SrTiOsO6 [C2] was studied in r2SCAN, where its volume equals 13.8 Å³ per atom.
TaCoGa2 [P4/mmm] was studied in r2SCAN, where its interband ε2 (0.5 eV) equals 43, its interband ε2 (0.75 eV) equals 47, its interband ε2 (1 eV) equals 45, its interband ε2 (1.25 eV) equals 31, its interband ε2 (1.5 eV) equals 26 and its interband ε2 (2 eV) equals 20.